Calculated properties

We ran PBEsol on substitutional Si on the Ni sublattice at the Σ5 (310)/[001] STGB in fluorite NiSi2 (one antisite atom per 0.92 nm²) (remark: not checked against measurements) and found that its segregation energy from a substitutional site in bulk NiSi2 (negative if bound) (most stable site) is -1.53 eV.